Simulation summary

Within r²SCAN + Kubo-Greenwood on PBEsol geometries, a random distribution of interstitial carbon in CoAl (Pm-3m, #221) (concentration of 6.1 per 100 lattice sites, magnetic moments initialized parallel, no lattice vibrations, isotropic average, spin-up and spin-down channels conducting in parallel) (remark: not checked against measurements; spin mixing could raise it; functionals differ widely on it; not fully relaxed; this functional tends to overestimate metals' moments) is found to have a residual (zero-temperature) resistivity of 87.7 micro-ohm cm and a ρ_res/c (c = defect concentration) of 14 μΩ cm per % of sites.

Within r²SCAN+rVV10, one NH3 molecule in non-crystalline SiO2 (at one cell's bottleneck, in a ring of 11 Si and 11 O atoms, centred 2.2 Å from the nearest atom of the undisturbed glass, closest contact H to O 2.10 Å, at the transition state) (remark: a learned potential made the glass; a lower path may be missing) is found to have a Bader charge q_mol of the molecule of 0.02 e, a r_max (longest bond in the molecule) of 1.017 Å, a largest shift in position of a host atom of 0.33 Å and a glass-network distortion energy ΔE_dist of 0.38 eV.

Within binary-encounter-Bethe (BEB) theory on G0W0 levels//ωB97X-D3(BJ), gaseous WF2(OH) (name: difluoro(hydroxo)tungsten) (remark: not checked against measurements; a ground state's spin is unsure) is found to have a total EI cross section (70 eV) of 9.42 Å², a total EI cross section (100 eV) of 9.63 Å², a total EI cross section (200 eV) of 8.33 Å², a total EI cross section (500 eV) of 5.27 Å² and a total EI cross section (1000 eV) of 3.29 Å².

Within HSE06 on r²SCAN geometries, a Ga atom (bonded to 4 O and 1 H; to 5 O without the defect; 1.74 Å from the defect) at an O vacancy holding one H (charge +1; as H on metal; the missing O was bonded to 3 Ga; nearest metals Ga at 1.7 Å, Ga at 1.9 Å, Ga at 2.2 Å, In at 3.2 Å and Ga at 3.7 Å) in a-In-Ga-O (cation ratio In:Ga = 1:2) (remark: such values missed their lab check; a learned potential made the glass; includes a lasting rearrangement of the glass; the sign means little, as η is near 1) is found to have a gallium-71 quadrupolar coupling C_Q of 15.7 MHz.

Within RPBE//rev-vdW-DF2, CH2CCHCCH* → CH2CCHCC* + H*, Al/Cu-terminated η2-CuAl(001), axes b < c < a (remark: not checked against measurements) is found to have a reaction energy with each species adsorbed separately of 0.13 eV.

An O atom (bonded to 2 In and 1 Ga; 3.98 Å from the defect) at an O vacancy (charge +2; the missing O was bonded to 1 In, 2 Ga and 1 Zn; nearest metals Zn at 2.4 Å, Ga at 2.5 Å, In at 2.8 Å, Ga at 2.9 Å and Ga at 3.5 Å) in non-crystalline In–Ga–Zn oxide with [In]:[Ga]:[Zn] = 3:2:1 was studied in LAK on r²SCAN geometries (remark: such values missed their lab check; a learned potential made the glass), where its electric quadrupole coupling constant C_Q of the O-17 nucleus equals 1.90 MHz.

Within r²SCAN+rVV10, a single Pd adatom on bare tetragonal W2N(001), of the β-Mo2N type (remark: this method missed its lab check on barriers; the slab's magnetism may be an artefact; the surface is metastable, as it has a lower form) is found to have an adatom migration barrier for hopping in the second most favourable direction of 1.428 eV.

GaSb (F-43m, #216) (sheared along [1-10] on (111), cell otherwise free to relax) was studied in r2SCAN, where its change in volume when sheared to 1.4% strain equals 0.0 %, its change in volume when sheared to 3.5% strain equals 0.0 %, its change in volume when sheared to 7% strain equals 0.0 %, its change in volume when sheared to 10.5% strain equals -0.1 %, its change in volume when sheared to 14% strain equals -0.2 % and its change in volume when sheared to 17.5% strain equals -0.3 %.

a V_As–F complex near the interface of Al2O3 with Ga-terminated GaAs(001) (1.7 Å into the GaAs from interface 1, its upper cation-terminated (001) face against Al2O3) was studied in HSE06 (remark: one site in one model; the defect moves or rebonds away from this site; includes a wider rearrangement of the stack; a lower state of another sort isn't counted; its depth differs with its charge; not checked against measurements), where its energy of reaction for passivation, with the atomic chemical potential fixed by F2 molecules and E_F at the centre of the GaAs band gap (negative if energy is released) equals -4.21 eV and its reaction energy for defect + HF → passivated defect + 1/2 H2 (negative if exothermic), Fermi level at midgap of GaAs equals -1.30 eV.

Within r²SCAN on HSE06 geometries, a F–Ba defect pair (F(i)–Ba(Hf)) in baddeleyite-type HfO2 (charge 0, spin 1/2, about C1 symmetry, nucleus: O with 2 Hf at 2.08 to 2.23 Å, 1 O at 2.33 Å and 1 Ba at 2.43 Å, with the most spin) (remark: a lower, rearranged state exists; in a test radical the isotropic part was over 25% off the all-electron value) is found to have a ¹⁷O isotropic hyperfine coupling constant of -86.1 MHz and a uniaxial hyperfine constant b of the oxygen-17 nucleus (A∥ = a + 2b) of -101 MHz.

Within harmonic transition-state theory on optB88-vdW//rev-vdW-DF2, CF4(ads) → CF3(ads) + F(ads) on the W(110) surface (remark: the same calculation in rev-vdW-DF2 missed its lab check on barriers) is found to have a log10 of the rate constant of the forward reaction in s⁻¹ at 200 °C of 1.4, a log10 of the rate constant of the forward reaction in s⁻¹ at 300 °C of 3.4, a log10 of the rate constant of the forward reaction in s⁻¹ at 400 °C of 4.9, a log10 of the reverse rate constant in s⁻¹ at 300 °C, per site at unit coverages of -11.8 and a log10 of the reaction probability per gas-surface collision at 300 °C of -9.6.

Within HSE06, an Os dopant on a Sn site (Os(Sn)) in rutile SnO2 (P42/mnm, #136) (M_tot = 0 μ_B at q = +2, M_tot = 1 μ_B at q = +1, metastable state at q = +1) (remark: a lower electronic state was found) is found to have a configuration-coordinate difference ΔQ between the q = +2 and q = +1 equilibrium geometries of 1.60 amu^½ Å and a largest shift in atomic position between the relaxed +2 and +1 charge states of 0.08 Å.